formula & case & method & remark & (+1/-1) charge transition level above the VBM of monoclinic HfO$_{2}$ [eV] \\
\hline
O vacancy with added F near the interface of monoclinic HfO$_{2}$(001) on amorphous SiO$_{2}$ & d = 1.5 Å from interface 1 into m-HfO$_{2}$ & TASK & one site in one model; the same calculation in HSE06 missed its lab check & 4.68 \\